compound  system  theory  remark  result
amorphous Si₂N₂O with NH₂, OH and NH surface densities of 1.7, 3.4 and 3.4 nm⁻², respectively  etch step (*NH)2(*O)SiF + HCl(g) → (*NH)(*O)SiClF + *NH2 (HCl breaking the Si-N back bond), Si–F = 1.59 Å, Si–O = 1.64 Å and Si–N = 1.69/1.71 Å at the reacting Si before scission of its 1.71 Å bond, 1.18 nm² supercell  RPBE//r2SCAN+rVV10  not checked against measurements; its edge-sharing tetrahedra may be unusually reactive; one patch of a glass that a learned potential made; one site of one small amorphous model; the surface is metastable, as it has a lower form  E_rxn (product minus isolated reactants) -0.03 eV
reaction Pt(CH3)(Cp)* → Pt(CH3)* + (Cp)* on Pt(111)  -  RPBE//rev-vdW-DF2  this method puts whole depositions too far uphill; an adsorbate's ring lies on the surface, and has nearly left its metal  ΔE_rxn (species adsorbed separately) -0.22 eV
SiHCl₃* → SiHCl₂* + Cl* step on Si-terminated t-MoSi₂(112) at a (CH₃)₃CN precoverage of 2.4 nm⁻²  1.65 nm² surface supercell  RPBE//rev-vdW-DF2  not checked against measurements; the layer rearranges into a higher form than its reference, and a lower one may exist  ΔE_rxn (species adsorbed separately) 0.11 eV
reaction Ni(CH3CH(CH2)CH3)Cl* → Ni(CH3C(CH2)CH3)Cl* + H* on Al-terminated Ni2Al3(10-11)  -  optB88-vdW//rev-vdW-DF2  this method puts whole depositions too far uphill  ΔE_rxn (species adsorbed separately) -0.11 eV
Si₂₇C₁₈O₄₅H₅₄ model of porous organosilicate glass (SiCOH) with two methyls for every three silicon atoms  reaction Si-CH3 + H2S → Si-SH + CH4 of one molecule with one Si-CH3 bond, at one 1.84 Å bond picked as typical, with the attacked Si bonded to O at 1.62, O at 1.62, O at 1.64 and C at 1.84 Å, and the leaving C to H at 1.09, H at 1.09, H at 1.09 and Si at 1.84 Å at angles of 111°, 111° and 111° to the bond  PBE0-D3(BJ) on r2SCAN+rVV10 geometries  the same calculation in r2SCAN+rVV10 missed its lab check on reaction energies; the glass is a bond-switching model  E(reacted glass) + E(gas-phase by-product) − E(pristine glass) − E(gas-phase reactant) -0.62 eV
elementary step CHCHCCHCHCHCC* + * → CHCHCCCHCHCC* + H* on Rh(100)  -  rev-vdW-DF2  not checked against measurements  ΔE_rxn (species adsorbed separately) 0.24 eV
a-SiO₂ (4.1 OH/nm²)  etch step (*O)2SiF2 + HCl(g) + NH3(g) → (*O)SiClF2 + *OH + NH3(g) (HCl breaking the Si-O back bond, with NH3 as the proton's relay; once the site has reacted with 1 HF), Si center, neighbors before reaction F (1.57 Å), F (1.58 Å), O (1.60 Å) and O (1.61 Å), scission of the 1.61 Å bond, 1.45 nm² cell  rev-vdW-DF2//r2SCAN+rVV10  not checked against measurements; one patch of a glass that a learned potential made; one site of one small amorphous model; the surface is metastable, as it has a lower form  overall reaction energy (isolated reactants to isolated products) -0.10 eV
reaction Al(N(CH3)2)F2* → Al(N(CH3)2)F* + F* on Al-terminated D023-ZrAl3(110)  -  optB88-vdW//rev-vdW-DF2  this method puts whole depositions too far uphill  ΔE_rxn (species adsorbed separately) 0.30 eV
step with initial state cyclo[C(CH)CCCCH(O)]* and final state CHC(C)CH(O)CC* on Ir (100)  -  r2SCAN+rVV10//rev-vdW-DF2  not checked against measurements  ΔE_rxn (species adsorbed separately) -0.30 eV
vitreous MgSiO₃  reaction Si-O + H2 → Si-H + H-O of one molecule with one Si-O bond, one site chosen for a low-lying TS, bond length 1.56 Å, attacked Si neighbors: 4 O, leaving O neighbors: 1 Si + 1 Mg, Si–O–Mg angle: 144°  r2SCAN on r2SCAN+rVV10 geometries  the same calculation in r2SCAN+rVV10 missed its lab check on reaction energies; a learned potential made the glass; the search is unsure in glasses with a metal; the attacked bond doesn't fully break  reaction energy relative to the gas-phase molecule and the pristine glass (negative = exothermic) 1.38 eV
reaction Co(acac)2* → Co(CH3C(O)CHC(CH2)O)(acac)* + H* on Al/Co-terminated CoAl(110)  acac: acetylacetonate  optB88-vdW//rev-vdW-DF2  this method puts whole depositions too far uphill; the program warned about an electronic state  ΔE_rxn (species adsorbed separately) -0.28 eV
surface reaction Al(CH₃)₃F(ads) + WOF₃(ads) → Al(CH₃)₂F(ads) + WO(CH₃)F₃(ads) on W(110)  -  rev-vdW-DF2  this method puts whole depositions too far uphill; a pose with a barely broken bond is lower; a bond is so stretched that an adsorbate may be little more than its pieces  ΔE_rxn (species adsorbed separately) -0.37 eV